First-principles data

r2SCAN+rVV10 predicts that regular In-O bond near the a-Al2O3/a-InGaZnO4 interface (3.3 Å into the amorphous InGaZnO4 from interface 2, total charge 0, reaction: In-O + H2 → In-H + H-O) (remark: one path at one site in one model; may include a change elsewhere in the stack; the products have a lower arrangement; not checked against measurements) has a final-state energy on the reaction path, measured from the unreacted neutral site and isolated H2 of 0.94 eV.
HISS gives an O vacancy near the interface of amorphous Al2O3 on bixbyite In2O3(001) (1.9 Å into the amorphous Al2O3 from interface 2, total charge 0, reaction: the O vacancy + H2 → 2 H on its cations) (remark: one path at one site in one model; may include a change elsewhere in the stack; not checked against measurements) a final-state energy on the reaction path, measured from the unreacted neutral site and isolated H2 of -1.28 eV.
DFT-HSE06 predicts that regular Si-O bond near the a-ZrO2/a-SiO2 interface (1.4 Å into the amorphous SiO2 from interface 1, total charge 0, reaction: Si-O + H2 → Si-H + H-O) (remark: one path at one site in one model; the products have a lower arrangement; not checked against measurements) has a final-state energy on the reaction path, measured from the unreacted neutral site and isolated H2 of 2.98 eV.
r2SCAN+rVV10 gives oxygen vacancy near the a-Al2O3/a-InGaZn4O7 interface (2.2 Å into the amorphous InGaZn4O7 from interface 1, total charge 0, reaction: the O vacancy + H2 → 2 H on its cations) (remark: one path at one site in one model; not checked against measurements) a final-state energy on the reaction path, measured from the unreacted neutral site and isolated H2 of -0.46 eV.
HISS predicts that oxygen vacancy near the a-Al2O3/a-In3GaZn2O8 interface (2.1 Å into the amorphous Al2O3 from interface 2, total charge 0, reaction: the O vacancy + H2 → 2 H on its cations) (remark: one path at one site in one model; may include a change elsewhere in the stack; not checked against measurements) has a final-state energy on the reaction path, measured from the unreacted neutral site and isolated H2 of -0.54 eV.
DFT-r2SCAN gives oxygen vacancy near the a-HfO2/a-Al2O3 interface (0.9 Å into the amorphous Al2O3 from interface 1, total charge 0, reaction: the O vacancy + H2 → 2 H on its cations) (remark: one path at one site in one model; the products have a lower arrangement; not checked against measurements) a final-state energy on the reaction path, measured from the unreacted neutral site and isolated H2 of -0.41 eV.
DFT-r2SCAN predicts that a vacant O site near the interface of orthorhombic-phase Hf0.5Zr0.5O2(100) on amorphous SiO2 (0.7 Å into the orthorhombic Hf0.5Zr0.5O2 from interface 1, total charge 0, reaction: the O vacancy + H2 → 2 H on its cations) (remark: one path at one site in one model; the H2 is bound to the site; not checked against measurements) has a final-state energy on the reaction path, measured from the unreacted neutral site and isolated H2 of -1.37 eV.
HISS predicts that oxygen vacancy near the a-Al2O3/a-InGa3Zn2O8 interface (0.4 Å into the amorphous Al2O3 from interface 2, total charge 0, reaction: among the atoms of the O vacancy + H2, a step that breaks Ga-H, Zn-O, Zn-O, O-Al and O-H and forms Ga-H, Zn-O, Zn-O, O-Al, Al-H, Al-O and Al-H) (remark: one path at one site in one model; not checked against measurements) has a final-state energy on the reaction path, measured from the unreacted neutral site and isolated H2 of -0.13 eV.
DFT-r2SCAN gives an O vacancy near the interface of amorphous HfO2 on amorphous InGaZnO4 (0.7 Å into the amorphous HfO2 from interface 2, total charge 0, reaction: the O vacancy + H2 → 2 H on its cations) (remark: one path at one site in one model; not checked against measurements) a final-state energy on the reaction path, measured from the unreacted neutral site and isolated H2 of -0.16 eV.
r2SCAN+rVV10 gives V_O near the m-HfO2(001)/a-SiO2 interface (2.2 Å into the amorphous SiO2 from interface 1, total charge 0, reaction: Si-Si + H2 → Si-H + H-Si) (remark: one path at one site in one model; an end point may not be fully relaxed; may include a change elsewhere in the stack; the path dips below its end; not checked against measurements) a final-state energy on the reaction path, measured from the unreacted neutral site and isolated H2 of -0.68 eV.
HISS gives an O vacancy close to the interface of a HfO2/SiO2 gate stack on Si0.75Ge0.25(001) biaxially strained to match Si (2.6 Å into the amorphous SiO2 from interface 1, the upper (001) face of Si0.75Ge0.25 against SiO2, total charge 0, reaction: among the atoms of Si-Si + H2, a step that breaks H-H and forms Hf-O, Si-H and Si-H) (remark: one path at one site in one model; not checked against measurements) a final-state energy on the reaction path, measured from the unreacted neutral site and isolated H2 of -2.38 eV.
r2SCAN+rVV10 gives an oxygen vacancy near the a-Al2O3/β-Ga2O3(-201) interface (3.3 Å into the β-Ga2O3 from interface 1, total charge 0, reaction: the O vacancy + H2 → 2 H on its cations) (remark: one path at one site in one model; not checked against measurements) a final-state energy on the reaction path, measured from the unreacted neutral site and isolated H2 of 0.51 eV.
HISS gives an O vacancy near the interface of nitrided SiO2 on Si(001) (0.2 Å into the amorphous SiO2 from interface 1, total charge 0, reaction: Si-Si + H2 → Si-H + H-Si) (remark: one path at one site in one model; an end point may not be fully relaxed; not checked against measurements) a final-state energy on the reaction path, measured from the unreacted neutral site and isolated H2 of 0.17 eV.
DFT-r2SCAN predicts that regular Ga-O bond near the a-HfO2/a-InGa3Zn2O8 interface (1.6 Å into the amorphous InGa3Zn2O8 from interface 2, total charge 0, reaction: among the atoms of Ga-O + H2, a step that breaks Ga-O, In-O, In-O, Hf-O, Hf-H and H-H and forms In-H, O-Hf and O-H) (remark: one path at one site in one model; the products have a lower arrangement; not checked against measurements) has a final-state energy on the reaction path, measured from the unreacted neutral site and isolated H2 of 1.88 eV.
r2SCAN+rVV10 predicts that an O vacancy near the interface of orthorhombic Hf0.5Zr0.5O2(100) on amorphous Al2O3 (0.0 Å into the amorphous Al2O3 from interface 1, total charge 0, reaction: among the atoms of the O vacancy + H2, a step that breaks Al-H and Al-H and forms Zr-H and Hf-H) (remark: one path at one site in one model; the products have a lower arrangement; not checked against measurements) has a final-state energy on the reaction path, measured from the unreacted neutral site and isolated H2 of -1.22 eV.
DFT-r2SCAN gives a regular Al-O bond near the interface of Al2O3 on Al0.25Ga0.75N(0001) (1.6 Å into the amorphous Al2O3 from interface 1, the Ga face, (0001), of Al0.25Ga0.75N against Al2O3, total charge 0, reaction: Al-O + H2 → Al-H + H-O) (remark: one path at one site in one model; the end is hardly a minimum; not checked against measurements) a final-state energy on the reaction path, measured from the unreacted neutral site and isolated H2 of 2.12 eV.